Computed values

formula  space group  experiment  theory  calculated band gap [eV]
monoclinic BiSb3Se6  #11  -  G0W0 with spin-orbit coupling  0.66
tetragonal CaGe2Rh2  #139  -  DFT-r2SCAN  0.00
orthorhombic Cu2NaNbS4  #40  -  r2SCANh  2.61
rhombohedral CeN2Sr  #166  -  DFT-HSE06  2.12
ZrGe2O6  P42/mnm  -  DFT-HSE06  4.45
Bi2(TeO4)(TeO3)2  C2/c  -  GW (G₀W₀@r2SCAN)  4.98
cubic lanthanum monobismuthide  #225  band gap = 0 eV (NaCl type, a metal, no gap)  DFT-r2SCAN  0.00
orthorhombic manganese monouranate  #65  -  DFT-HSE06  2.31